First-principles data

We ran r2SCAN on AgSr₂ (C2/m) and found that its elastic tensor component C44 is 12.3 GPa, its elastic tensor component C55 is 10.9 GPa, its elastic tensor component C66 is 9.6 GPa, its elastic tensor component C15 is 0.6 GPa, its elastic tensor component C25 is 0.3 GPa and its elastic tensor component C35 is 5.5 GPa.